Simulation summary

Sr2Y2LiAgSe6 (Amm2, #38) | r2SCAN+SOC | direction-averaged hole mass mh (harmonic mean) 0.513 m₀
LiAgB2Te4 (I-4) | PBEsol | direction-averaged hole mass mh (harmonic mean) 0.317 m₀ | shear modulus (VRH average) 22.01 GPa | Young's modulus E in the Hill approximation 58.27 GPa | elastic stiffness constant C11 84.26 GPa | elastic stiffness constant C12 38.04 GPa
LiBaSH (P4/nmm, #129) | LDA | direction-averaged hole mass mh (harmonic mean) 0.563 m₀ | shear modulus (VRH average) 18.19 GPa | Young's modulus E in the Hill approximation 47.06 GPa | elastic stiffness constant C11 77.80 GPa | elastic stiffness constant C12 61.83 GPa
GaB3N4 (P-43m, #215) | LDA | direction-averaged hole mass mh (harmonic mean) 0.682 m₀ | highest phonon frequency at q = 0 for the cell used in the calculation 1036 cm-1
MgBeZn4Se2Te4 (Cm) | PBEsol | direction-averaged hole mass mh (harmonic mean) 0.276 m₀ | shear modulus (VRH average) 24.20 GPa | Young's modulus E in the Hill approximation 62.88 GPa | highest phonon frequency at q = 0 for the cell used in the calculation 433.8 cm-1 | E_mix (ref. BeZn2SeTe2 and MgZn2SeTe2, both Imm2) 2.978 meV per atom | ν_VRH 0.299
gadolinium orthogallate (GdGaO3) (R3c, #161) | AM05+U+SOC | direction-averaged hole mass mh (harmonic mean) 1.790 m₀ | maximum site-projected spin moment 6.827 μ_B | maximum on-site orbital magnetic moment (absolute value) 0.008 μ_B
Mg2AlTaO6 (Fm-3m) | r2SCAN (remark: doubtful) | direction-averaged hole mass mh (harmonic mean) 1.376 m₀
MgCdSSe (P3m1, #156), at 6 GPa | PBEsol | direction-averaged hole mass mh (harmonic mean) 0.522 m₀
CdBe3STe3 (R3m) | r2SCAN | direction-averaged hole mass mh (harmonic mean) 0.364 m₀
RbZn2BO3Br2 (R32) | r2SCAN | direction-averaged hole mass mh (harmonic mean) 2.129 m₀
Cu2Ga2SSe3 (C2, #5) | r2SCAN | direction-averaged hole mass mh (harmonic mean) 0.281 m₀ | shear modulus (VRH average) 33.88 GPa | Young's modulus E in the Hill approximation 88.07 GPa | ν_VRH 0.300 | polycrystalline longitudinal elastic wave velocity vl 4.727 km s⁻¹
RbSnH (P2_1/m, #11) | HLE17 | direction-averaged hole mass mh (harmonic mean) 1.062 m₀
AuSbF6 (R-3, #148) | HISS (remark: doubtful) | direction-averaged hole mass mh (harmonic mean) 3.586 m₀
MgBeSe2 (I-42d, #122) | AK13 | direction-averaged hole mass mh (harmonic mean) 0.697 m₀
InGaAl2P3Sb (Cm, #8) | r2SCAN | direction-averaged hole mass mh (harmonic mean) 0.238 m₀ | highest phonon frequency at q = 0 for the cell used in the calculation 430.3 cm-1 | E_mix (ref. In2Al2P3Sb and Ga2Al2P3Sb, both Cm) -5.633 meV per atom
CdAsSe3 (R-3, #148) | rVV10 (remark: doubtful) | direction-averaged hole mass mh (harmonic mean) 0.651 m₀
Cs2AcLaTeS3 (Pm, #6) | BLYP | direction-averaged hole mass mh (harmonic mean) 0.764 m₀
NaLaIn2Br6 (R3, #146) | r2SCAN (remark: doubtful) | direction-averaged hole mass mh (harmonic mean) 3.708 m₀
K2NaTa3O9 (P-3m1) | HISS+SOC (remark: doubtful) | direction-averaged hole mass mh (harmonic mean) 1.344 m₀
BeAl2Te2Se2 (P1) | r2SCAN | direction-averaged hole mass mh (harmonic mean) 0.433 m₀ | highest phonon frequency at q = 0 for the cell used in the calculation 471.0 cm-1 | E_mix (ref. BeAl2Te4 and BeAl2Se4, both I-4) 19.07 meV per atom
MgZn5GeO8 (Immm, #71) | r2SCAN+D3(BJ)-ATM | direction-averaged hole mass mh (harmonic mean) 0.852 m₀ | highest phonon frequency at q = 0 for the cell used in the calculation 615.1 cm-1 | E_mix (ref. Mg6GeO8 and Zn6GeO8, both Fm-3m) -0.342 meV per atom
Li2TeF6 (P-31m) | TASK | direction-averaged hole mass mh (harmonic mean) 1.660 m₀
LiInSi2O6 (C222) | PBEsol (remark: doubtful) | direction-averaged hole mass mh (harmonic mean) 2.451 m₀
CaZnO2 (Cmcm) | TASK (remark: doubtful) | direction-averaged hole mass mh (harmonic mean) 1.492 m₀